Calculated properties

formula	space group	case	functional	mean outward shift of the defect site's first shell of neighbours [Å]	largest shift of a host atom [Å]
Ru2CoNi2Al5	P4mm	neutral Co vacancy, 40-atom cell	r²SCAN	-0.008	0.034
tetragonal KNaHgTe₂	I4̄m2	neutral Hg_Te defect, 25-atom cell	r²SCAN	-0.281	0.812
rhombohedral YSc₄CuS₈	R3m	neutral V_Sc defect (6-fold site), 28-atom cell	r²SCAN	0.085	0.581
monoclinic Sb₆Se₂Te₇	Cm	neutral Te_Se defect (6-fold site), 45-atom cell	r2SCAN+D3(BJ)	0.079	0.087
Mg4Pb4S7Se	C2/m	neutral Pb vacancy (site 2 of 2), 32-atom cell	r²SCAN	0.096	0.235
tetragonal Ti₂VGe₂	P4/mbm	neutral Ge_V defect, 30-atom cell	r²SCAN	0.092	0.093
cubic Pd₇Te	Fm3̄m	neutral Pd_Te defect, 32-atom cell	r²SCAN	-0.012	0.012
trigonal NbMoCu₂Al₈	P312	neutral V_Al defect (next to 6 Al, 3 Cu and 3 Nb), 36-atom cell	r²SCAN	-0.045	0.414